First-principles data

Compound, Space group, Case, Method, Remark, Result
α-BeO, -, Be-site Ru, HSE06 hybrid DFT, less sure for a partly filled d or f shell; a charge may not be stable; the carriers may be the host's own; the host's gap may be too narrow, trap level Et − Ev (3+/2+) 0.22 eV; trap depth Ec − Et (3+/2+) 9.35 eV
alpha-Ga₂O₃, "R3̄c, No. 167", Ga-site P, DD-RSH-CAM, the host's gap may be too wide, trap level Et − Ev (2+/0) 5.18 eV; trap depth Ec − Et (2+/0) 0.72 eV